Calculations on VSeTe (space group P3m1) with rVV10 (remark: doubtful: the cell is unstable against strain in DFT) yield a bulk modulus B of 35 GPa.